GGA-PBE run on L12 Co3Nb (Pm-3m), -2% biaxial strain in the (001) plane finished: volume = 12 Å³/atom